Simulation summary

unsupported (101) nanosheet comprising 8 cationic layers of orthorhombic Pca21-HfO₂, polar axis c, with 1 × (NH2⁻ added on the positive face and H⁺ added on the negative face) per 36 Å² cell by r2SCAN on r2SCAN+rVV10 geometries (remark: not checked against measurements; the bare film is only metastable) => reaction energy relative to the bare film per pair of charges added to the surfaces, with uptake of NH₃ (negative if favorable) -2.756 eV
freestanding Hf₀.₅Zr₀.₅O₂ membrane with (100) faces and 6 cation layers, derived from the centrosymmetric Pbcn polymorph, indexed on a 4.9 × 5.7 × 5.2 Å cell, Hf and Zr in alternate planes, with 2 H2O taken up on each face per 30 Å² cell by HSE06 on r2SCAN+rVV10 geometries (remark: the same calculation in r2SCAN+rVV10 missed its lab check; the bare film is only metastable) => average adsorption energy E_ads per H₂O molecule, referenced to the clean slab (negative if favourable) -1.738 eV
unsupported 6-cation-layer ZrO₂ (100) slab cleaved from the antipolar Pbca phase, indexed on a 10.1 × 5.3 × 5.1 Å cell, with 1 × (O replaced by 2 F) on each face per 27 Å² cell by PBEsol on r2SCAN+rVV10 geometries (remark: not checked against measurements; the bare film is only metastable) => total-energy change per oxygen atom of the bare film replaced by 2 F, with uptake of HF and release of H₂O (exothermic if negative) -2.314 eV